Calculated properties

Within rev-vdW-DF2, Ge2Al2Te5 [P-3m1, no. 164] (under biaxial strain of +2.4% in the (0001) plane) is found to have a cell volume per atom of 28.1 Å3/atom.
Within DFT-LDA, ZnCd3Te4 [P-43m, no. 215] is found to have a cell volume per atom of 31.6 Å3/atom.